Compound, Symmetry, System, Theory, Remark, Result
BPS4, I222, F on S's site, r2SCAN+rVV10 with HSE06 band edges, -, number of unpaired electrons in the +1 charge state 0.00; number of unpaired electrons in the 0 charge state 1; number of unpaired electrons in the -1 charge state 0.00
Ag2InGaTe4, I-4, Mg on Ga's site, HSE06 hybrid DFT, -, trap level Et − Ev (0/−) 0.04 eV; trap depth Ec − Et (0/−) 1.09 eV
ordered Sc2Se0.5S2.5(100) surface, "C2/m, No. 12", "Sc-terminated, with 2 S beneath, from the bulk band edges", r2SCAN meta-GGA, -, EA 5.15 eV
zinkosite (ZnSO4), -, "(110) facet, O-terminated, with O beneath, from the bulk band edges", r2SCAN meta-GGA, -, ionization energy 8.42 eV
ordered AgTe0.5S1.5(100) surface, "Cmc2_1, No. 36", "S-terminated, with Ag beneath, from the bulk band edges", r2SCAN+rVV10, -, EA 4.05 eV
Ba-Ag-In compound BaAg2In5, "Immm, No. 71", "(103) facet, Ag-terminated, with 2 In beneath", r2SCAN meta-GGA, -, work function Φ 3.81 eV
C2H20CuLi2N6O22P6(10-1) surface, "P-1, No. 2", "terminated by O (out of HNO2), with O (out of HP2O3), H (out of HO), H, O (out of HO), H, HP2O2 (out of HP2O3), HNO (out of HNO2) and O beneath", r2SCAN+rVV10, -, energy of occupied surface states above the valence band maximum 0.24 eV; isotropic surface stress f (tensile positive) -0.1 N/m
La2NiO3F2(110) surface, "Cccm, No. 66", "La-terminated, with F beneath, from the bulk band edges", r2SCAN+U, -, EA 0.12 eV
Zr5Si2Te(001) surface, "I4/mcm, No. 140", "terminated by half a layer of Te, with 2 Zr beneath", r2SCAN meta-GGA, -, work function Φ 3.64 eV
strontium zinc oxide SrZn2O3, "Immm, No. 71", "chlorine substituting for oxygen (Cl_O), site 2c at 0.5 0.5 0", r2SCAN with HSE06 band edges, -, trap level Et − Ev (+/0) 2.97 eV; trap depth Ec − Et (+/0) 0.01 eV
strontium zinc oxide SrZnO2, "Pnma, No. 62", -, r2SCAN with HSE06 band edges, -, p-type pinning level above the valence band edge 0.34 eV; n-type doping limit (E_CBM − EF) 0.13 eV
Gd1.167Y1.833GaO6, "Cmc2_1, No. 36", configurationally random alloy, HSE06 hybrid DFT, -, computed Eg 5.37 eV
magnesium platinum oxide MgPt3O6, "Cmmm, No. 65", "sulfur substituting for oxygen (S_O), site 8p at 0.21 0.37 0, in equilibrium with the phases into which the crystal would decompose", r2SCAN with HSE06 band edges, -, defect formation energy E^f for a mid-gap Fermi level 4.43 eV
BP0.762As0.238O4, "I-4, No. 82", configurationally random alloy, r2SCAN meta-GGA, -, alloy formation energy relative to the end members 2.2 meV atom⁻¹; interaction parameter Ω 0.072 eV per shared site; theoretical density 3.00 g/cm3; relative volume of mixing ΔV_mix/V_Vegard 0.1 %
α-TeO2, "P4_12_12, No. 92", vacancy on the oxygen sublattice (V_O), r2SCAN with HSE06 band edges, further charges may be stable, "ZPL energy for electron capture by the +2 charge state 2.21 eV; relaxation energy E_rel (electron capture, initial charge +2) 1.49 eV; avg. phonon energy (e⁻ capture at q = +2) 29 meV; S (Huang–Rhys, lower bound) for e⁻ capture at q = +2 51.1; classical energy barrier to non-radiative electron capture by the defect in charge state +2 0.09 eV; vertical emission energy for radiative electron capture by the +2 state 0.72 eV"
yttrium scandium nitride YSc5N6, "C2/m, No. 12", "(111) facet, YScN2-terminated, with Sc2N2 beneath, from the bulk band edges", HSE06 hybrid DFT, -, ionization energy 3.50 eV